Simulation summary

With vdW-DF2, we obtain for a free-standing 2D crystal of silicon phosphide (space group #166) (layer count 2) an ionization energy of 5.57 eV.